First-principles data

When a tetragonal PbB2Se4(100) slab (space group I422) (7.4 Å film) is calculated with HSE06 hybrid DFT, the calculated band gap is 2.35 eV. We ran HSE06 hybrid DFT on a hexagonal ZnRbP(11-20) slab (space group P-6m2) (8.1 Å film) and found that its calculated smallest direct gap is 1.890 eV. When cubic ZnCoRhTa (space group F-43m) is calculated with TM, the density of states within about 0.2 eV of the Fermi level is 0.401 states/eV per atom, the mean Fermi velocity is 2.894 10⁵ m/s, the spin polarisation near the Fermi level is 91.63 % and the largest spin moment on one atom is 0.952 μB. We ran HSE06 hybrid DFT on a rhombohedral Cu6Pt(11-20) slab (space group R-3) (10.2 Å film) (remark: doubtful: it includes the strain energy of another functional's geometry) and found that its surface energy is 1.52 J/m².